Calculated properties

Compound, Space group, Method, Heat of formation [eV atom⁻¹]
orthorhombic Cu2SiO3, "Imm2, No. 44", DFT-PBEsol, -1.3